First-principles data

Calculations on GeO3Zn ilmenite (under +4.5% shear between [1-100] and [0001]) with HSE06 (remark: doubtful) yield a hole mass (harmonic mean over directions) of 2.704 m_e. With r2SCAN, we obtain for BaIO6Rh in P312 (at 10 GPa) (remark: doubtful: two programs disagree under PBEsol) a hole mass (harmonic mean over directions) of 3.795 m_e. Calculations on Mg2TiS4 in P-3m1 with r2SCAN yield a hole mass (harmonic mean over directions) of 0.956 m_e, a shear modulus (Hill average) of 22.08 GPa, a Young's modulus (Hill average) of 58.63 GPa, an elastic constant C11 of 80.39 GPa and an elastic constant C12 of 39.70 GPa. With r²SCAN+rVV10, we obtain for CaGeSe4SnSr in P-1 (remark: doubtful) a hole mass (harmonic mean over directions) of 0.556 m_e. With PBEsol, we obtain for rhombohedral Lu6MoO12 (-1% uniaxial deformation along [0001]) (remark: doubtful) a hole mass (harmonic mean over directions) of 2.016 m_e. With r2SCAN, we obtain for Br2Cl4CsPtRb in I-4m2 (remark: doubtful) a hole mass (harmonic mean over directions) of 1.558 m_e. With MVS, we obtain for Ag2HgSeSiTe3 in Cm (remark: doubtful) a hole mass (harmonic mean over directions) of 0.323 m_e. Calculations on Ga2CuAgO4 in P-6m2 with LDA (remark: doubtful) yield a hole mass (harmonic mean over directions) of 5.411 m_e.